Simulation summary

- Si0.5Ge0.5(100)-(2×1), with one H on each dimer atom, then modified (H replaced by F: 1.6 per nm²), recoil ejection of SiF from the surface, kick along the outward normal to the group SiF as a whole, which has 3 Si-Ge bonds to the surface and whose Si lies 1.53 Å below the highest atom, 1.22 nm² cell at 0 K: r²SCAN mean length of its Si-Ge bonds to the surface (before the kick) 2.41 Å, Si-F bond length within the group (before the kick) 1.62 Å, pre-recoil total Bader charge of the fragment 0.24 e